Computed values

Calculations on Ni3Sn4 (C2/m) (at 20 GPa) with r2SCAN (remark: without LO-TO splitting) yield a highest optical phonon frequency at Γ of 307 cm-1.
Calculations on orthorhombic InAl3N4 (Pmm2) with HISS yield a calculated bandgap of 4.18 eV.
Calculations on tetragonal Ag2LaPtGa (I4mm) with AM05 yield a density of states within about 0.2 eV of the Fermi energy of 0.362 states/eV per atom.
Calculations on monoclinic KNaIn2I2Br2 (P2/m) with PET-OMAD-S (machine-learned potential) yield a V/N of 36.0 Å³ per atom.
Calculations on RbBrF2 (P63/mmc) with PET-MAD-S 1.6 (machine-learned potential) (remark: without LO-TO splitting) yield a highest optical phonon frequency at Γ of 495 cm-1.
With SOGGA, we obtain for trigonal Ni2Ga2Al (P-3m1) (+0.5% biaxial strain in the (0001) plane) a V/N of 13.4 Å³ per atom.
Calculations on RuPt3 (Pmmm) with r2SCAN (remark: without LO-TO splitting) yield a highest optical phonon frequency at Γ of 199 cm-1.
Calculations on orthorhombic Ta5Al (Cmmm) with PBEsol yield a minimum optical phonon frequency ω_min at the Γ point (imaginary modes negative) of 66.88 cm-1.
With PBEsol, we obtain for orthorhombic Ba3SrZnCd (Amm2) a ΔH_f of -0.16 eV per atom.
Calculations on rutile SnO2 (P42/mnm) (+1.2% biaxial strain in the (110) plane) with r2SCAN yield a strain-induced change in total energy of 5.751 meV/atom and an average of the two in-plane principal stresses (tension taken as positive) of 6.190 GPa.
With vdW-DF-cx, we obtain for trigonal Ge2As2Te5 (P-3m1) (-2.25% uniaxial strain along [11-20]) a V/N of 26.8 Å³ per atom.
With r2SCAN, we obtain for monoclinic Au3Tl2InO6 (C2/m) an average of the 6 shortest interatomic distances from the Au site of 2.936 angstrom.